Compound	Space group	Case	Functional	μn (directional avg., T = 300 K) [cm²/Vs]	Longitudinal electron mobility (parallel to stress, 300 K) [cm²/Vs]	Mean transverse electron mobility (⊥ to the loading axis, 300 K) [cm²/Vs]	Direction-averaged hole drift mobility at 300 K [cm²/Vs]	μp (∥ stress, 300 K) [cm²/Vs]	Average hole mobility perpendicular to the stress at 300 K [cm²/Vs]
BeH2	I-42d	-2.4% uniaxial strain along [100]	PBEsol on HSE06 bands with spin–orbit coupling	204.5	182.4	215.6	64.31	59.01	66.96
BeSe2Zn	R3m	+1% uniaxial strain along [0001]	PBEsol on HSE06 bands with spin–orbit coupling	195.0	229.1	178.0	125.8	50.59	163.3